Calculations on Ti in place of one Si atom 0.6 Å below the Si-terminated hexagonal MoSi2(10-11) surface with RPBE on rescaled rev-vdW-DF2 geometries (remark: the same calculation in rev-vdW-DF2 missed its lab check on pure metals) yield a Ti_Si defect formation energy with chemical potentials from solid Ti and solid Si of -0.01 eV and a segregation energy E_seg with respect to the same type of site at a depth of 4.5 Å (negative if this site is favoured) of -0.58 eV.
Calculations on N substituting for one Ti atom 2.8 Å beneath the Si/Ti-terminated (131) surface of C54 TiSi2 (axis convention a < b < c, N relaxes away from the substitutional site) with BEEF-vdW on rescaled rev-vdW-DF2 geometries (remark: the same calculation in rev-vdW-DF2 missed its lab check on pure metals) yield a substitutional impurity formation energy (μ_N set by gaseous NH3 minus 3/2 H2, μ_Ti by bulk solid Ti) of 4.17 eV and a segregation energy E_seg with respect to the same type of site at a depth of 4.6 Å (negative if this site is favoured) of -0.29 eV.
With rev-vdW-DF2, we obtain for one iridium atom incorporated on the nickel sublattice of NiSi at 4.0 Å below the Ni/Si-terminated (111) face (c > a > b cell setting) (remark: this method missed its lab check on pure metals) a substitution energy of Ir for Ni relative to solid Ir and ferromagnetic bulk Ni of -0.26 eV.
Calculations on Ag-substituted CoSi2(111) (Si-terminated, one Si → Ag, site depth 1.5 Å) (Ag displaced from the lattice site after relaxation) with rev-vdW-DF2 (remark: this method missed its lab check on pure metals; the thin clean slab is slightly more stable with its upper planes slid) yield an Ag_Si defect formation energy with chemical potentials from solid Ag and solid Si of 1.56 eV and a segregation energy E_seg with respect to the same type of site at a depth of 6.1 Å (negative if this site is favoured) of -0.59 eV.
With RPBE on rescaled rev-vdW-DF2 geometries, we obtain for C_Ir in the outermost atomic layer of Ir(100) (C displaced from the lattice site after relaxation) (remark: the same calculation in rev-vdW-DF2 missed its lab check on pure metals; the real surface reconstructs, unlike this one) a ΔE for host + CH4(g) → host with C in place of one Ir + 2 H2(g) + Ir(s) of 1.89 eV and a segregation energy E_seg with respect to the same type of site at a depth of 3.8 Å (negative if this site is favoured) of -2.54 eV.
With rev-vdW-DF2, we obtain for S_Cu in the outermost atomic layer of Cu(111) (remark: this method missed its lab check on pure metals) an E_sub (S from H2S(g) − H2(g), Cu to Cu(s)) of -0.74 eV and a segregation energy E_seg with respect to the same type of site at a depth of 4.1 Å (negative if this site is favoured) of -1.27 eV.
Calculations on one carbon atom incorporated on the aluminum sublattice of Al3Sc at 4.9 Å below the Al/Sc-terminated (111) face (C displaced from the lattice site after relaxation) with r²SCAN+rVV10 on rescaled rev-vdW-DF2 geometries (remark: the same calculation in rev-vdW-DF2 missed its lab check on pure metals) yield a ΔE for host + CH4(g) → host with C in place of one Al + 2 H2(g) + Al(s) of 3.55 eV.
With RPBE on rescaled rev-vdW-DF2 geometries, we obtain for a single carbon solute atom on a substitutional site 5.2 Å below the (110) surface of rhodium (C displaced from the lattice site after relaxation) (remark: the same calculation in rev-vdW-DF2 missed its lab check on pure metals) a ΔE for host + CH4(g) → host with C in place of one Rh + 2 H2(g) + Rh(s) of 3.42 eV.